Simulation summary

PBEsol on HSE06 geometries predicts that a Ta interstitial defect in silicon (charge 0, spin 1/2, about C3v symmetry, nucleus: Si with 4 Si at 2.35 to 2.48 Å and 1 Ta at 2.73 Å, 2.73 Å from the atom with the most spin, mean of 3 alike) (remark: sensitive to the k-mesh; the isotropic part lacks core polarization) has a ²⁹Si isotropic hyperfine coupling constant of -4.98 MHz and a ²⁹Si anisotropic hyperfine parameter b (with A∥ = a + 2b) of -7.02 MHz.